Calculated properties

Task: estimate the r2SCAN+rVV10 result for the band of the Si-O stretch of OH bonded to Si (mixed with the bend of OH bonded to Si; motion of the slab's own bonds; 5 modes per cell) at the reacting site before the step O-H* + SiH3(NiPr2) → O-SiH3* + HNiPr2 on alpha-cristobalite SiO₂ (101) surface carrying 4.9 × 10¹⁴ single silanols/cm² (lateral cell size 1.6 nm²) (remark: such values missed their lab check in r2SCAN+rVV10).
Answer: intensity-weighted band center in the harmonic approximation 915 cm⁻¹ and harmonic frequency of the deuterated isotopologue (D replacing H) 873 cm⁻¹